DFT results

formula  system  method  remark  kinetic energy of the remaining atoms at the end of the simulation (473 fs) [eV]  change in potential energy ΔU at the end of the trajectory, t = 473 fs [eV]  time-integrated power lost through damping to the surrounding solid at the end of the 473 fs trajectory [eV]
bare Mo(110)  one impact of a neutral 50 eV Ar atom, incident along the normal, on a line that passes 0.87 Å from Mo at the top and 0.84 Å from Mo 2.1 Å below the top, slab at 0 K  r²SCAN molecular dynamics  one trajectory, not a mean  6.12  12.38  23.57